TiN (titanium mononitride) [Fm3̄m], brittle cleavage along a (100) sheet of Ta solutes occupying Ti lattice sites, 2.79 Ta/nm² (1 per 4 in-plane primitive cells), charge-neutral cell, cleaved between planes 2.12 Å apart, Ti and N in the outermost layer of both faces; r²SCAN+rVV10 on r²SCAN geometries (remark: not checked against measurements); relaxed ΔW_sep per Ta atom (bulk-to-surface E_seg, negative if embrittling): -0.20 eV; relative change in relaxed W_sep vs. the pure crystal: -2.5 %; relaxed W_sep (total for the two surfaces): 3.49 J/m²
α-cristobalite SiO₂(101) surface with 4.9 single silanol groups/nm², reaction O-SiH2I* + O → O-SiHI* + OH (hydrogen abstraction by a radical; following O-H* + SiH2I2 → O-SiH2I* + HI; the grafted Si is bonded to one O of the surface), computational cell spanning 1.63 nm^2; HSE06-D3(BJ)//r²SCAN+rVV10; calculated gap between the highest occupied and lowest unoccupied levels of the unreacted thin slab (surface states included): 6.28 eV; vacuum-aligned highest occupied eigenvalue of the initial slab: -7.59 eV; vacuum-referenced LUMO level of the slab prior to the reaction: -1.31 eV; calculated energy gap of the reacted thin slab including surface states once any gaseous product has left: 2.79 eV; vacuum-aligned highest occupied eigenvalue of the slab in the final state without any gas-phase product: -6.14 eV; vacuum-referenced LUMO level of the slab after the step and desorption of any gaseous product: -3.35 eV
monoclinic hafnium dioxide, Al substituting for Hf neighboring Y substituting for Hf, charge -1, spin 1/2, about C1 symmetry, nucleus: Y with 7 O at 2.14 to 2.53 Å, part of the defect, 2.53 Å from the atom with the most spin; DD-PBE0 on HSE06 geometries (remark: this charge is never the stable one; the isotropic part lacks core polarization); ⁸⁹Y Fermi contact coupling a_iso: -9.81 MHz; ⁸⁹Y dipolar hyperfine coupling constant T (A∥ = A_iso + 2T): -2.11 MHz
IrSi [Pnma], Al on Ir's site, rich limits set by the pure elements or spontaneous vacancies, ignoring other compounds; PBEsol on r²SCAN geometries (remark: not checked against measurements); defect formation energy of dissolved Al, Ir-rich chemical potentials, bulk Al reference: 0.55 eV; defect formation energy of dissolved Al, Si-rich chemical potentials, bulk Al reference: -0.90 eV
SiH₃Cl adsorbed on Co/Si-terminated CoSi(100) precovered with 1.9 (EtCp) per nm², periodic surface cell of 1.56 square nanometres; rev-vdW-DF2 (remark: it may split as it lands); shortest Si–Co bond length between adsorbate and surface: 2.22 Å; shortest H–Co bond length between adsorbate and surface: 1.54 Å; shortest Cl–Co bond length between adsorbate and surface: 2.36 Å; longest Si-H bond length in the adsorbate: 1.85 Å; d(Si–Cl) in the adsorbate: 2.30 Å
cubic boron arsenide, Sn in an interstitial position, at the lowest point of the migration energy curve; r²SCAN (remark: not checked against measurements); lowest principal elastic dipole moment at charge 0 (positive sign: defect expands the lattice): 22.2 eV; P2 (q = 0), elastic dipole tensor eigenvalue with P1 ≤ P2 ≤ P3 (positive for expansion): 31.7 eV; largest principal value of the elastic dipole tensor in charge state 0 (positive for lattice expansion): 50.3 eV
adsorbate-free wurtzite-type ZnO(101̄0), Cl atom (in BCl2; bonded to B, and to Zn of the surface) of reacted BCl3 (split into BCl2 (on O and Zn) and Cl (on Zn)), coverage = 0.75/nm2; PBEsol ΔSCF on r²SCAN+rVV10 geometries (remark: not checked against measurements; other products may be lower); Cl 2p3/2 core-electron binding energy shift (ΔCEBE) relative to Cl bound to B in an isolated BCl₃ molecule: -0.98 eV
Ta₄N₃ (tantalum nitride) [I4/mmm], W interstitial migration, ordered-vacancy NaCl-type structure; optB86b-vdW on r²SCAN geometries (remark: not checked against measurements); in-plane migration barrier, (001) plane: 2.49 eV; migration energy for three-dimensional diffusion: 2.85 eV; solution energy at the highest saddle point, relative to bulk W: 11.30 eV
bare W(110), B atom (in B2H5; bonded to 3 H and B, and to 3 W of the surface) of the adsorbed product of the step B2H6 → H* + B2H5* (B2H6 dissociates at its B-H bond), coverage 0.88 per nm²; RPBE ΔSCF on r²SCAN+rVV10 geometries (remark: its lab check passed, but had no case like this; the product may have lower forms); B 1s core-level binding energy relative to EF (calibrated against one experimental peak): 190.00 eV
a proton bound to O at the 180° domain wall on (110) in polar orthorhombic (Pca21) Hf0.5Zr0.5O2, with the tetragonal pattern reversed and the polar layers in register, cations ordered in planes that alternate along c, charge +1, defect at (0.25, 0.75, 0.25) of the non-polar parent's cell, 3-fold O site, one defect per 74 Å² of wall, wall moving with oxygen crossing the cation plane; r²SCAN+rVV10 (remark: not checked against measurements; depends on the cell's width); pristine-wall migration barrier for the same area of wall: 0.245 eV
initial complex formed between SiH₂I₂ and (CH₃)₂NNH₂ in the gas phase before protolytic cleavage to SiHI₂NHN(CH₃)₂ and H₂, singlet state; r²SCAN-D4//ωB97X-D3(BJ) (remark: not checked against measurements); relative enthalpy at 298 K (vs. separated reactants): -28.0 kJ/mol
NiF₂(110), reaction Ni* + F* + H(Me2amd)(g) → Ni(Me2amd)* + HF(g) (Me2amd = N,N'-dimethylacetamidinate) at a top Ni atom (originally bonded to 5 F), in-plane supercell area: 1.20 nm2; HSE06-D3(BJ)//r²SCAN+rVV10 (remark: not checked against measurements); ligand uptake energy (negative = exothermic): -0.74 eV